Calculated properties

KAsBrF<sub>3</sub> (P-1) was studied in DFT-r2SCAN, where its electron effective mass m<sub>e</sub>* at 20° from a equals 1.7 m₀, its conduction-band effective mass 8° off the ac-plane normal equals 2.9 m₀ and its conduction-band effective mass at 8° from [101] equals 4.1 m₀.
Within DFT-r2SCAN, AlPSeS3 (P1) is found to have an effective mass of electrons at an angle of 11° to the normal of the ab plane of 0.56 m₀, an electron effective mass m<sub>e</sub>* at 8° from a of 1.0 m₀ and an electron effective mass at 10° from the b axis of 1.2 m₀.
BaCN<sub>2</sub> (R-3c) was studied in DFT-r2SCAN, where its effective mass of electrons in the (001) plane equals 0.74 m₀ and its electron m* (∥ c) equals 1.2 m₀.
RbSi<sub>2</sub>BO<sub>6</sub> (P2<sub>1</sub>2<sub>1</sub>2<sub>1</sub>) was studied in DFT-r2SCAN, where its m<sub>e</sub>*[100] equals 0.50 m₀, its b-axis electron effective mass equals 0.52 m₀ and its electron m* (∥ c) equals 0.52 m₀.